Simulation summary

GGA-PBEsol gives the (001) surface of NiAu2Zn2 (C2/m) (15.9 Å film) a surface formation energy of 0.9 J/m2. GGA-PBEsol gives ordered Si$_{0.25}$Ge$_{0.75}$O$_2$ (P$\bar{4}$, No. 81) a strong optical absorption onset E$_{onset}$ at 10 μm⁻¹ of 5.006 eV, a reflectance at 589 nm of 6.656 %, a RI at 589 nm of 1.695, an extinction coefficient κ (λ = 589 nm) of 0.000, a RI at 193 nm of 1.795 and an extinction coefficient κ (λ = 193 nm) of 0.505. GAM gives the (101) facet of FeHf$_4$Si (P4/mcc, No. 124) (8.2 Å film) a mean density of states in a window of roughly ±0.2 eV centred on E$_F$ of 1.064 states/eV per atom. GGA-PBEsol gives the Ta$_\text{W}$ defect in hP12-B$_2$W (1 in 16) a ΔE$_{sub}$ of -1.1 eV.